First-principles data

According to r²SCAN+rVV10 with independent particles and HSE06's gap, where absorption reaches 1 per μm, monoclinic CsTeSe3 (space group #14) (remark: by direct transitions alone, 0.40 eV above the indirect gap) has an E(α = 1 μm⁻¹) of 1.71 eV.
According to r2SCAN, BiIrTe (space group P213) has a lattice contribution to the thermal conductivity at room temperature, maximized over direction (Boltzmann equation, r2SCAN functional) of 12.17 W m⁻¹ K⁻¹.
According to Boltzmann equation in r²SCAN, with Ba's mass set to 40, orthorhombic BaSiN2 (space group #64) (temperature: 300, mass of: Ba, mass: 40.0) has a wave-like tunneling fraction of the lattice thermal conductivity at room temperature from the Boltzmann transport equation in r2SCAN with the mass of one element altered of 4.00 %, a r2SCAN BTE 4ph share of heat-carrying phonon scattering at room temperature with mass substitution on one element of 6.0 %, a phonon MFP at 50% κ_L accumulation at room temperature from the r2SCAN BTE with the atomic mass of one element modified of 27.8 nm, a κ_L along a at room temperature (BTE, r2SCAN, one element's mass modified) of 12.20 W m⁻¹ K⁻¹, a b-direction κ_ph at room temperature from the Peierls–Boltzmann equation at the r²SCAN level, with one element assigned a different atomic mass of 5.61 W m⁻¹ K⁻¹ and a r²SCAN Boltzmann transport lattice thermal conductivity κ_lat along c at room temperature with an artificial mass for one element of 11.00 W m⁻¹ K⁻¹.
According to r2SCAN, Pd3Pt2 (space group I4/mmm) has an intermediate principal plasma energy normalized to the largest of 1, a planar-surface α_s of 22 %, a visible light transmittance of a film 10 nm thick of 20 %, a −ε′/ε″ (633 nm) of 1.063, a R at 633 nm of 77 % and a polarization-dependent reflectance difference (633 nm) of 0 points.
At the r2SCAN level, tetragonal Y3Mg2Ru (space group #123) (spin-orbit: if heavy) shows a 300 K resistivity of 8-nm-wide square nanowires from r2SCAN, corrected for spin-orbit interaction where applicable of 43.7 μΩ-cm.
At the HSEsol level, Mg3CdTe4 (space group P-43m) shows a heat of formation of -0.90 eV/atom.
At the HSE06 level, Zr2TlN MAX phase shows a calculated bandgap of 0.00 eV.
According to r2SCAN, Li4YAs2 (space group R-3m) has a transport spin polarization (negative if minority spins dominate) of 0.00 %, an ω_p,min over all directions of 3.03 eV, a largest principal value of the plasma frequency tensor of 3.40 eV, a resistivity–MFP product of 26.5 10⁻¹⁶ Ω m², a product of bulk resistivity and mean free path along the most favourable axis of 23.3 10⁻¹⁶ Ω m² and a (ρλ)_max (worst axis) of 28.4 10⁻¹⁶ Ω m².
According to r²SCAN+U, tetragonal Ba3Mo2O7 (space group #139) has a minimum optical phonon frequency at q = 0 of 72 1/cm.
According to Boltzmann equation in the hybrid HSE06, cubic Ca6HfO8 (space group #225) has a coherence fraction κ_C/κ_L at room temperature (HSE06, BTE) of 5.41 %, a max/min LTC anisotropy at room temperature (DFT-HSE06 + BTE) of 1.00, a κ_L along the lowest-κ direction at room temperature (HSE06, BTE) of 6.86 W m⁻¹ K⁻¹, a mean ratio of phonon linewidth to phonon frequency at room temperature from the Boltzmann equation with HSE06 force constants of 1.88 % and a Tr(κ_ph)/3 at room temperature at the HSE06 level of 6.86 W m⁻¹ K⁻¹.
At the r2SCAN level, hexagonal Ta3Se4 (space group #176) shows a bulk modulus of 83 GPa.
At the r²SCAN+U+rVV10 level, orthorhombic BaCu(CO3)F2 (space group #57) shows a calculated bandgap of 2.22 eV.
At the r2SCAN level, tetragonal WMo8 (space group #139) shows a shear modulus of 131 GPa and an E-modulus of 339 GPa.
According to r2SCAN, Na2In2GeSe6 (space group Cc) has a high-frequency dielectric constant of 5.28.
At the r2SCAN level, Mn3Co4Ge (space group R-3m) shows a bulk modulus of 208 GPa.
According to HSE06, tetragonal MgHfN2 (space group #141) has a heat of formation of -1.54 eV/atom.
According to r²SCAN0, LiDyO2 (space group Pnma) (remark: 4f levels left out) has a calculated smallest direct gap of 7.48 eV.
According to PBEsol, tetragonal Sr8Bi5As (space group #82) has a net magnetic moment μ of 0.00 μ_B/atom.
At the PBEsol level, the (10-14) surface of rhombohedral Y2CH (space group #166) shows an electron work function of 2.88 eV.
According to r2SCAN, monoclinic La2Dy3Pt4 (space group #14) has a heat of formation of -1.26 eV/atom.
According to r2SCAN, ZrRu3C (space group Pm-3m) has a shear modulus of 167 GPa and an E-modulus of 417 GPa.
At the r²SCAN+rVV10 level, trigonal Ca3Nb6O11 (space group #164) shows a cell volume per atom of 13.1 Å³/atom.
According to HSE06, cubic MgAgBi (space group #216) has a calculated bandgap of 0.00 eV.
At the r2SCAN level, the (112) surface of ScCoNiSi3 (space group I4/mmm) (no spin) shows an electron work function of 4.05 eV.
At the G0W0@r²SCAN level, cubic Ca5B3N6 (space group #229) shows a reduction in band dispersion at E_F by G₀W₀ corrections to r²SCAN of -25 %, a G0W0 occupied bandwidth (r2SCAN starting point) of 1.47 eV and a G0W0 quasiparticle weight at the Fermi level (r2SCAN starting point) of 0.616.
According to r²SCAN, of the electrons alone, at long wavelengths, hexagonal gallium iodate (space group #173) has a Δn of 0.103 and an index of refraction (n) of 1.959.
According to HSE06, monoclinic Cu2Ga2TeS3 (space group #5) has a calculated bandgap of 1.81 eV.
At the strained cells' stresses (r²SCAN) level, monoclinic Ga3AlN4 (space group #6) shows an AMSET input longitudinal modulus of 358 GPa.
At the PBEsol+U, on the structure from r²SCAN+U level, orthorhombic BaPr3Ni2O8 (space group #38) shows a high-frequency dielectric constant of 10.30.
According to r2SCAN, orthorhombic YNiGa4 (space group #63) has a cell volume per atom of 16.8 Å³/atom.
At the HSE06 level, tetragonal lithium amide shows a calculated bandgap of 4.94 eV.
According to r²SCAN+rVV10, the (101) surface of tetragonal MgAl (space group #123) has an electron work function of 3.81 eV.